Simulation summary

Formula	Symmetry	Case	Functional	Remark	Result
YNbO4 (yttrium niobium oxide)	P2/c	(001) surface, slab thickness = 5.3 Å	PBEsol	-	nearest-neighbor distance averaged over all atoms 1.909 Å; film thickness measured between the outermost atomic centers 4.514 Å; minimum nearest-neighbour distance 1.817 Å
WMoC (tungsten molybdenum carbide)	Pna2_1	(010) surface, slab thickness = 6.1 Å	PBE	-	nearest-neighbor distance averaged over all atoms 2.079 Å; film thickness measured between the outermost atomic centers 4.673 Å; minimum nearest-neighbour distance 2.039 Å
AgTaO3 (silver tantalum oxide)	R-3c	(11-20) surface, slab thickness = 8.2 Å	PBEsol	-	nearest-neighbor distance averaged over all atoms 2.004 Å; film thickness measured between the outermost atomic centers 7.497 Å; minimum nearest-neighbour distance 1.857 Å
VO2(R)	-	(100) surface, slab thickness = 4.6 Å	PBEsol	doubtful	nearest-neighbor distance averaged over all atoms 1.781 Å; film thickness measured between the outermost atomic centers 4.231 Å; minimum nearest-neighbour distance 1.776 Å
WCu5	P6322	(10-10) surface, 7.7 Å film	PBEsol	-	nearest-neighbor distance averaged over all atoms 2.455 Å; film thickness measured between the outermost atomic centers 6.534 Å; minimum nearest-neighbour distance 2.429 Å
TaWMo intermetallic	Fmm2	(010) surface, slab thickness = 11.5 Å	PBE	-	nearest-neighbor distance averaged over all atoms 2.731 Å; film thickness measured between the outermost atomic centers 9.264 Å; minimum nearest-neighbour distance 2.689 Å
SnO	Pmn21	sheet, 1 layer	r²SCAN+rVV10	-	nearest-neighbor distance averaged over all atoms 2.120 Å; z_max − z_min of the atomic positions 2.663 Å; unit-cell parameter a 3.338 Å; b-axis lattice constant 3.903 Å
ZrCuSiAs	P4/nmm	(100) surface, slab thickness = 5.5 Å	PBE	-	nearest-neighbor distance averaged over all atoms 2.544 Å; film thickness measured between the outermost atomic centers 4.057 Å; minimum nearest-neighbour distance 2.436 Å
3R-MoSe2	R3m	sheet, 1 layer	PBE+D3(BJ)	-	nearest-neighbor distance averaged over all atoms 2.531 Å; z_max − z_min of the atomic positions 3.354 Å; unit-cell parameter a 3.283 Å
BP	R-3m	(11-20) surface, slab thickness = 4.8 Å	PBE	-	nearest-neighbor distance averaged over all atoms 1.797 Å; film thickness measured between the outermost atomic centers 3.470 Å; minimum nearest-neighbour distance 1.658 Å
GaAl4As4Sb	R3m	(11-20) surface, slab thickness = 4.1 Å	PBE	-	nearest-neighbor distance averaged over all atoms 2.446 Å; film thickness measured between the outermost atomic centers 3.057 Å; minimum nearest-neighbour distance 2.418 Å
lautite (CuAsS)	-	(010) surface, slab thickness = 5.7 Å	PBE	-	nearest-neighbor distance averaged over all atoms 2.214 Å; film thickness measured between the outermost atomic centers 4.076 Å; minimum nearest-neighbour distance 2.165 Å
hexagonal GaP	-	(10-10) surface, slab thickness = 6.7 Å	PBE	-	nearest-neighbor distance averaged over all atoms 2.322 Å; film thickness measured between the outermost atomic centers 4.945 Å; minimum nearest-neighbour distance 2.281 Å
Ga3AsSb2	I-4m2	(100) surface, slab thickness = 4.2 Å	PBEsol	-	nearest-neighbor distance averaged over all atoms 2.513 Å; film thickness measured between the outermost atomic centers 3.333 Å; minimum nearest-neighbour distance 2.393 Å
V3Si4As2	C222	(001) surface, 6.4 Å film	PBEsol	-	nearest-neighbor distance averaged over all atoms 2.444 Å; film thickness measured between the outermost atomic centers 4.565 Å; minimum nearest-neighbour distance 2.409 Å
Ru2Ni2Cu intermetallic	C2/m	(001) surface, slab thickness = 16.1 Å	PBEsol	-	nearest-neighbor distance averaged over all atoms 2.475 Å; film thickness measured between the outermost atomic centers 14.71 Å; minimum nearest-neighbour distance 2.453 Å
monoclinic HfO2	P2_1/c	(010) surface, slab thickness = 5.1 Å	LDA	-	nearest-neighbor distance averaged over all atoms 1.959 Å; film thickness measured between the outermost atomic centers 4.088 Å; minimum nearest-neighbour distance 1.909 Å
AgI-IV	-	freestanding sheet, 1L	PBE+D3(BJ)	-	nearest-neighbor distance averaged over all atoms 2.907 Å; z_max − z_min of the atomic positions 3.892 Å; unit-cell parameter a 4.319 Å
Bi4Sb2Te3S6	-	freestanding sheet	PBEsol	-	nearest-neighbor distance averaged over all atoms 2.779 Å; z_max − z_min of the atomic positions 7.248 Å; unit-cell parameter a 4.066 Å; b-axis lattice constant 10.82 Å; average distance between Te and its 3 nearest neighbours 3.015 Å; average distance between S and its 3 nearest neighbours 2.799 Å
VS2 (vanadium sulfide)	P-3m1	freestanding sheet, 3L	PBE+D3(BJ)	-	nearest-neighbor distance averaged over all atoms 2.332 Å; z_max − z_min of the atomic positions 14.19 Å; average interlayer spacing 5.617 Å
marcasite FeTe2	Pnnm	(001) surface, 5.8 Å film	PBEsol	doubtful	nearest-neighbor distance averaged over all atoms 2.416 Å; film thickness measured between the outermost atomic centers 3.873 Å; minimum nearest-neighbour distance 2.374 Å
ZnGaAl	R-3m	(0001) surface, 20.6 Å film	PBEsol	-	nearest-neighbor distance averaged over all atoms 2.557 Å; film thickness measured between the outermost atomic centers 18.51 Å; minimum nearest-neighbour distance 2.502 Å
LiZnN	F-43m	(110) surface, 8.7 Å film	PBE	-	nearest-neighbor distance averaged over all atoms 2.080 Å; film thickness measured between the outermost atomic centers 7.564 Å; minimum nearest-neighbour distance 2.005 Å
AlTaO4 (aluminum tantalum oxide)	Pbcn	(010) surface, slab thickness = 5.7 Å	PBE	-	nearest-neighbor distance averaged over all atoms 1.809 Å; film thickness measured between the outermost atomic centers 4.419 Å; minimum nearest-neighbour distance 1.771 Å
ZrCl4 (zirconium chloride)	P2/c	-	r²SCAN+D3(BJ)	doubtful	nearest-neighbor distance averaged over all atoms 2.393 Å
AgIn	P-6m2	(11-20) surface, 9.5 Å film	PBEsol	-	nearest-neighbor distance averaged over all atoms 2.807 Å; film thickness measured between the outermost atomic centers 8.340 Å; minimum nearest-neighbour distance 2.766 Å
KCl (potassium chloride)	-	(110) surface slab, ≈11 Å thick, K → Ag substitution at the outermost K sites	PBE	-	nearest-neighbor distance averaged over all atoms 2.860 Å; z_max − z_min of the atomic positions 8.513 Å; d_NN between a substituted site and the rest of the film 2.618 Å
TaNb2N3 (tantalum niobium nitride)	Amm2	(010) surface, slab thickness = 4.4 Å	PBE	-	nearest-neighbor distance averaged over all atoms 2.115 Å; film thickness measured between the outermost atomic centers 2.801 Å; minimum nearest-neighbour distance 2.060 Å
MgHgZn3S5 (magnesium mercury zinc sulfide)	R3m	(11-20) surface, slab thickness = 5.8 Å	PBEsol	-	nearest-neighbor distance averaged over all atoms 2.302 Å; film thickness measured between the outermost atomic centers 4.556 Å; minimum nearest-neighbour distance 2.240 Å
ZnSnO3 (zinc tin oxide)	C2/m	(001) surface, slab thickness = 12.0 Å	PBE	-	nearest-neighbor distance averaged over all atoms 1.969 Å; film thickness measured between the outermost atomic centers 10.70 Å; minimum nearest-neighbour distance 1.892 Å
Bi2Te3 (bismuth telluride)	R-3m	freestanding sheet, 1L	PBE+D3(BJ)	-	nearest-neighbor distance averaged over all atoms 3.093 Å; z_max − z_min of the atomic positions 7.576 Å; unit-cell parameter a 4.349 Å
CuZnO2	P3m1	(11-20) surface, 9.6 Å film	PBEsol	-	nearest-neighbor distance averaged over all atoms 1.894 Å; film thickness measured between the outermost atomic centers 8.158 Å; minimum nearest-neighbour distance 1.821 Å